Computed values

* NaAg2TlCl6 (R3): DFT (PBEsol) softest optical mode frequency at q = 0 (negative if unstable) 37.40 1/cm